Computed values

Y4NiSe2S (P2/m, no. 10) by r2SCAN → states at the Fermi level per eV per atom of its element (Y 4d) 0.65, states at the Fermi level per eV per atom of its element (Ni 3d) 0.28, states at the Fermi level per eV per atom of its element (Se 4p) 0.082, states at the Fermi level per eV per atom of its element (S 3p) 0.049